Simulation summary

[r2SCAN] Cu5ZrB2 (Immm): magnetic moment = 0.00 μB/atom
[HSE06] Zr2N2Se (P63/mmc): magnetic moment = 0.00 μB/atom
[r2SCAN] Co2Sm3Ge3 (Cmcm) (remark: 4f moments left out): magnetic moment = 0.00 μB/atom
[r2SCAN] Ti2Ge (I4/mmm): magnetic moment = 0.00 μB/atom
[PBEsol] A15 Nb3Sb: magnetic moment = 0.00 μB/atom
[r2SCAN+rVV10] Y6Cu2Ag (P-62m): magnetic moment = 0.00 μB/atom
[HSE06] Ti4Tl2O9 (C2/m): magnetic moment = 0.00 μB/atom
[r2SCAN] ZrY (Pbcm): magnetic moment = 0.10 μB/atom
[r2SCAN] Zn4Rh2Pr (P42/mnm) (remark: 4f moments left out): magnetic moment = 0.00 μB/atom
[PBEsol] Ti6Ge5 (Ibam): magnetic moment = 0.00 μB/atom
[r2SCAN] CaZrTi2O7 (P-1): magnetic moment = 0.00 μB/atom
[r2SCAN] Ir2Ba4O9 (P-62m) (remark: the magnetic order is undecided): magnetic moment = 0.00 μB/atom
[r2SCAN+rVV10] ZnNa6O4 (P63mc): magnetic moment = 0.00 μB/atom
[r2SCANh] NaBiSe2 (R-3m): magnetic moment = 0.00 μB/atom
[HSE06+D3] ordered ZnTe0.75Se0.25 (P-43m): magnetic moment = 0.00 μB/atom
[r2SCAN] Ti16C8BiAs7 (P-6m2): magnetic moment = 0.00 μB/atom
[r2SCAN+rVV10] YIr2In7 (I4/mmm): magnetic moment = 0.00 μB/atom
[r2SCAN] D024 HfPd3 (P63/mmc): magnetic moment = 0.00 μB/atom
[r2SCAN+rVV10] arsenopyrite-type RuSbTe: magnetic moment = 0.00 μB/atom
[r2SCAN+U] BeAl2O4 (Pnma): magnetic moment = 0.00 μB/atom
[r2SCAN] Ga3CuTm (I4mm) (remark: 4f moments left out): magnetic moment = 0.00 μB/atom
[r2SCAN] AlIrSr2 (Amm2): magnetic moment = 0.00 μB/atom
[r2SCAN+U] Ti2ZrO6 (P1): magnetic moment = 0.00 μB/atom
[r2SCAN+rVV10] Bi4SnIn4 (I4/m): magnetic moment = 0.00 μB/atom